We ran r2SCAN on neutral H in an interstitial position (H_i) in Cu14ZnIn (P4/mmm) (periodic cell with 32 atoms) and found that its D(E) averaged from about 0.4 eV below to about 0.4 eV above E_F is 0.273 states/eV per atom. We ran PBEsol on a (110)-oriented Ag3In2Sn2 surface (C2/m) (9.0 Å thick film) and found that its specific surface energy is 0.5 J m-2. We ran LDA on Ba3Rh3CuIr2Sn6 (F222) (remark: doubtful: it includes the strain energy of another functional's geometry) and found that its ΔE_f is -0.4 eV/atom. We ran optB88-vdW on the (100) surface of AuSnAs (C2) (10.0 Å film) and found that its vacuum work function is 5.0 eV. We ran MACE-MPA-0 (machine-learned potential) on a Zn-on-Cu substitution (Zn_Cu) (5-fold site) in LaCu2SnSb (Cmme) (1 out of 12) and found that its substitution energy is 0.3 eV. We ran PBEsol on Sc2Ti2Cu8InGa3 (I4/mmm) and found that its magnetization M is 0.1 μB per atom. When CoPd3 (P6_3/mmc) is calculated with r2SCAN, the computed band-gap energy is 0.0 eV. When ordered GeSe0.75Te0.25 (Pm) is calculated with LDA, the computed widest DOS gap near the Fermi level E_F is 0.611 eV and the computed HOMO-LUMO gap is 0.611 eV.